Calculated properties

1. intermetallic LaScGa2 (P4/mmm): HSE06 electronic density of states near the Fermi level (within about 0.4 eV) 0.453 states/eV per atom